First-principles data

MnPt₄Pd₃ (space group #139) / LDA / calculated energy gap 0.00 eV
Al₃N₂As (space group #36), (001)-plane biaxial strain: +0.75% / GLLB-SC / calculated energy gap 3.58 eV
GeIn₂S₄ (space group #12) / mTASK / calculated energy gap 1.14 eV
Fr₂HfH₆ (space group #164) / r2SCAN0 / calculated energy gap 4.36 eV
SrCd₆ZnAg₃ (space group #38), 2 GPa / HSEsol+SOC / calculated energy gap 0.00 eV
La₂C₂N₄O (space group #15) / r2SCAN0 / calculated energy gap 5.63 eV
CH₃F₂NOS (space group #2) / HSE06+D3 / calculated energy gap 6.97 eV
Ga₇As₆Sb (space group #160), in the unit cell of Ga₇P₆Sb / r²SCAN / calculated energy gap 0.57 eV
HgSb₂SeSCl₂ (space group #8), +2% biaxial strain parallel to (100), zero out-of-plane strain / PBEsol / calculated energy gap 0.77 eV
Fr₂AsOF₅ (space group #107), -2.4% uniaxial strain parallel to [110] / HISS / calculated energy gap 6.12 eV
Zr₂CoNi₃Ge₃ (space group #38) / HSE06 / calculated energy gap 0.00 eV
C₈H₈I₄ (space group #14) / PBEsol+D3 / calculated energy gap 2.60 eV
La₂LuAg (space group #139) / HSE06 / calculated energy gap 0.00 eV
MgHg2STe2 (space group Cm), at 2 GPa / r²SCAN / calculated energy gap 0.54 eV
NbV₂Ge₂Si₄ (space group #42) / HSE06 / calculated energy gap 0.00 eV
Mn₂Sn (space group #189), FM state / r²SCAN / calculated energy gap 0.00 eV
NaGeBiTe₃ (space group #156), -1% uniaxial strain parallel to [0001] / DD-r2SCANH / calculated energy gap 1.30 eV
Ni2CuGa (space group P4/mmm) / mBEEF / calculated energy gap 0.00 eV
Sc₃CoGa₃Ge₂ (space group #189), +1.5% strain along [11̄00], no Poisson relaxation / r²SCAN / calculated energy gap 0.00 eV
SnMgO₂ (space group #11) / HSE06@PBE / calculated energy gap 2.67 eV
C14H12CoN2O10 (space group P-1), at 4 GPa / r2SCAN+rVV10 (remark: doubtful) / calculated energy gap 0.85 eV
Rb₂K₂AgAuP₂ (space group #6) / N12 / calculated energy gap 1.17 eV
MgZn₄STe₄ (space group #119), +4.5% uniaxial strain parallel to [110] / HSEsol / calculated energy gap 1.96 eV
SnSi₆C₂Ge₅ (space group #160) / GFN1-xTB (tight binding) / calculated energy gap 0.00 eV